Computed values

| Crystal | Space group | Case | Theory | Remark | Result |
|---|---|---|---|---|---|
| gaseous NiOBr | - | name: bromooxonickel | ωB97X-D3(BJ) | - | zero-point vibrational energy (ZPVE) 0.058 eV |
| self-supporting (101)-cut sheet of orthorhombic HfO2 (polar space group Pmn2_1, No. 31) made up of 6 layers of cations | - | indexed on a 3.4 × 5.1 × 3.8 Å cell, 1×2 cell, with 1 × (O²⁻ added on the positive face and O²⁻ taken off on the negative face) per 52 Å² cell | r²SCAN+rVV10 | not checked against measurements; it may have no barrier to the lower form; only metastable | interlayer relaxation between cation layers 1 and 2 relative to the bulk (numbered from the positive polar surface) -0.9 %; interlayer relaxation between cation layers 2 and 3 relative to the bulk (numbered from the positive polar surface) 0.1 %; interlayer relaxation between cation layers 3 and 4 relative to the bulk (numbered from the positive polar surface) 0.9 %; interlayer relaxation between cation layers 4 and 5 relative to the bulk (numbered from the positive polar surface) 4.1 %; interlayer relaxation between cation layers 5 and 6 relative to the bulk (numbered from the positive polar surface) 0.8 % |
| hexagonal ZnO | P63mc | wurtzite, (11-22)[-1-123] shear, all other stress components relaxed | RPBE | - | shear stress based on instantaneous area at a shear strain γ of 21% 7.52 GPa; shear stress based on instantaneous area at a shear strain γ of 24.5% 7.84 GPa; shear stress based on instantaneous area at a shear strain γ of 28% 7.72 GPa; shear stress based on instantaneous area at a shear strain γ of 31.5% 7.00 GPa |
| transition state of the gas-phase oxidative addition Ir(acac)(CO) + N2H4 → Ir(acac)(NH2)2(CO) | - | singlet path; acac: acetylacetonate | ωB97X-D3(BJ) | spin-contaminated | scissile N–N bond length 1.93 Å; Mayer bond order of the scissile N–N bond 0.56; Ir-N distance (shorter forming bond) 1.99 Å; Ir-N Mayer bond order (shorter forming bond) 0.85; Ir-N distance (longer forming bond) 2.41 Å; Ir-N Mayer bond order (longer forming bond) 0.40 |
| hexagonal Ti2AlN | P63/mmc | interstitial tungsten diffusion | r²SCAN | - | local magnetic moment on W in the most stable configuration 0.0 Bohr magnetons; ground-state relaxation volume 14.8 Å3; shortest W–Al interatomic distance in the most stable configuration 2.38 Å; shortest W–Ti interatomic distance in the most stable configuration 2.61 Å |
| wurtzite ZnO with Y on 8.33% of the cation sites and compensating vacancies on 4.17% of the cation sites | - | stress-free, one quasi-random Zn42Y4O48 cell, single domain | DFT-LDA | the same calculation in r2SCAN+rVV10 missed its lab check; functionals disagree widely | d33,f piezo coefficient of a clamped thin film (c-axis direction) 5.80 pm/V |
| gas-phase DEA pathway of GaH(OH)2 with GaH(OH)⁻ as the ionic fragment and OH as the neutral fragment | - | - | B2GP-PLYP-D3(BJ)//ωB97X-D3(BJ) | not checked against measurements | thermochemical threshold at 0 K 3.16 eV |
| GaAl7N8 | Cm | C on N's site, an ordered alloy, on the 2a site with 3 Al + 1 Ga neighbours at a mean 1.91 Å | r²SCAN | the spin is unsure | number of singly occupied orbitals in the +5 charge state 0.0; number of singly occupied orbitals in the +3 charge state 0.0; number of singly occupied orbitals in the +2 charge state 3; number of singly occupied orbitals in the +1 charge state 2; number of singly occupied orbitals in the 0 charge state 1; number of singly occupied orbitals in the -1 charge state 0.0 |